Task: estimate the LDA result for Ba3TaO6 [C2/m].
Answer: formation energy -3.2 eV/atom

Task: estimate the r²SCAN+D3(BJ) result for HfZrSTeSe2 [Pm] (-2.25% biaxial strain in the (100) plane, other dimensions held).
Answer: density of states within about 0.2 eV of the Fermi level 0.094 states/eV per atom, energy relative to the unstrained cell 12.01 meV/atom and mean in-plane stress, positive in tension -3.206 GPa

Q: What does LAK give for Al3Ni2Ru4Ti3 [No. 164] (P-3m1 order with 33% unlike pairs) (remark: doubtful: it includes the strain energy of another functional's geometry)?
A: The energy relative to the P-3m1 order with 67% unlike pairs is -14.36 meV/atom.

Q: What does r²SCAN+D4 give for BaBiF6 [C2/m] (on the lattice of CaBiF6)?
A: The density of states within about 0.2 eV of the Fermi level is 0.533 states/eV per atom.